* CsIBr (I4/mmm): HSE06 theoretical Eg 2.83 eV
* BaHg2InTe4 (P222): r2SCAN theoretical Eg 1.24 eV
* CsAgF2 (I4/mcm): r²SCAN+rVV10 theoretical Eg 1.65 eV
* Si3O4Br2Cl2 (P1), spin polarization neglected: r2SCAN theoretical Eg 5.92 eV